DFT results

compound; theory; equilibrium interfacial distance d_0 [Å]
Sn (100) in contact with Si₃N₄ (0001) (β-silicon nitride type); r2SCAN+rVV10; 2.32